First-principles data

Ti4MnIr (P4/mmm) by EV93 -> density of states N(E) averaged over approximately E_F ± 0.4 eV 1.149 states/eV per atom, spin polarization ratio near the Fermi energy -17.16 %, maximum spin magnetic moment on a single atom 0.862 μ_B
orthorhombic La2FeGe4(010) surface (Amm2, no. 38), 8.7 Å film by PBEsol -> work function Φ 3.96 eV
L10 NiFe (P4/mmm, no. 123), Ni-site Nb (NbNi), 1 in 16 by PBEsol -> density of states N(E) averaged over approximately E_F ± 0.4 eV 0.894 states/eV per atom, spin polarization ratio near the Fermi energy -25.94 %, maximum spin magnetic moment on a single atom 2.542 μ_B
Ti2HfNb2C5 (R3m), neutral Nb-on-Ti antisite (site 2 of 2), 40-atom cell by r2SCAN -> density of states N(E) averaged over approximately E_F ± 0.4 eV 0.265 states/eV per atom
rhombohedral LiCrSe2(11-20) surface (R-3m, no. 166), 14.6 Å film by PBEsol -> maximum spin magnetic moment on a single atom 2.960 μ_B
trigonal Sn3Ge8Si (P3m1, no. 156), Ge-site P (PGe) (site 4 of 8), 1 in 24 by OFR2 (remark: doubtful: it includes the strain energy of another functional's geometry) -> substitutional energy 0.09 eV
monoclinic Cr5Mn (C2/m, no. 12) by r2SCAN (remark: doubtful: it includes the strain energy of another functional's geometry) -> ΔH_f 0.32 eV per atom
orthorhombic Sr2La2O5(001) surface (Cmce, no. 64), 13.6 Å film by r²SCAN+D3(BJ)-ATM -> calculated lowest direct bandgap 3.089 eV
tetragonal ordered AlAs0.2Sb0.8 (I-4, no. 82), Sb-site Te (TeSb), 1 in 16 by PET-OMat-S (machine-learned potential) -> substitutional energy -0.18 eV
BaLa2RuO6 (R-3), Lu substituting for La, 1 in 8 by r2SCAN (remark: doubtful: it includes the strain energy of another functional's geometry) -> substitutional energy 0.13 eV
K2H6SnO6 (R-3), Ca substituting for K, 1 in 8 by r2SCAN -> a 6.590 angstrom, length of lattice vector c 12.54 angstrom, mean distance between the dopant and its 12 nearest neighbours 2.637 angstrom, relative change in volume per atom 0.539 %
orthorhombic Ti4CuAg5 (Amm2, no. 38) by HSE06 -> density of states N(E) averaged over approximately E_F ± 0.4 eV 0.458 states/eV per atom, spin polarization ratio near the Fermi energy 3.08 %, maximum spin magnetic moment on a single atom 1.041 μ_B
chalcopyrite CdSnSb2(110) surface, 9.2 Å film by r2SCAN -> EA 4.40 eV
rhombohedral Cd3Zn4Te7 (R3m, no. 160), Cd-site Cu (CuCd) (site 2 of 3), 1 in 9 by r²SCAN+D3(BJ) (remark: doubtful: the moment doesn't fit the electron count, so bands are partly filled on this k-mesh) -> net spin magnetization integrated over the cell 0.556 μ_B, maximum spin magnetic moment on a single atom 0.113 μ_B
tetragonal KAuSe2 (P4/mbm, no. 127), neutral missing Au atom (VAu), 32-atom cell by LAK (remark: doubtful) -> net spin magnetization integrated over the cell 0.333 μ_B, maximum spin magnetic moment on a single atom 0.029 μ_B
tetragonal V5RuSi2 (P-4m2, no. 115), Si-site Al (Al(Si)), 1 in 8 by r2SCAN -> a 4.655 angstrom, length of lattice vector c 4.718 angstrom, mean distance between the dopant and its 12 nearest neighbours 2.637 angstrom, relative change in volume per atom 0.706 %
monoclinic Lu2ScAlO6 (C2/m, no. 12), neutral missing Lu atom (VLu), 40-atom cell by r²SCAN+D3(BJ)-ATM -> calculated width of the largest electronic gap close to E_F 4.313 eV, calculated energy gap between occupied and unoccupied states 0.000 eV
VMoSi, slab model of the (10-10) surface, about 12 Å thick (on the ordered crystal's own axes) by HSE12 -> work function Φ 4.58 eV
β-Ti3Au (Pm-3n, no. 223), Ti-site Pb (PbTi), 1 in 24 by rev-vdW-DF2 -> density of states N(E) averaged over approximately E_F ± 0.4 eV 1.112 states/eV per atom
monoclinic Mg3Cd3S5Te (Cm, no. 8) by M06-SX -> calculated width of the largest electronic gap close to E_F 2.254 eV, calculated energy gap between occupied and unoccupied states 2.254 eV
trigonal BaVRuO6(11-20) surface (P312, no. 149), 10.2 Å film by HSE12 (remark: not the ground state) -> total magnetic moment per atom 0.11 μB/atom
orthorhombic ordered InP0.2As0.8(010) surface (Imm2, no. 44), 10.7 Å film by LDA -> calculated lowest direct bandgap 0.621 eV
cubic V3Al (Pm-3n, no. 223), Al-site Re (Re(Al)), 25% Re by r2SCAN -> a 4.775 angstrom, mean distance between the dopant and its 12 nearest neighbours 2.670 angstrom, relative change in volume per atom -0.466 %
monoclinic K2PtTeSe (C2/m, no. 12) by PBE0 -> calculated E_gap 2.39 eV